{"formula": "In₂Ni₉Zr", "sg": "R-3m, no. 166", "xc": "r²SCAN", "n(In 5p) per atom summed over filled states": 2.4, "occupied In 5p band centre relative to EF [eV]": -4.32}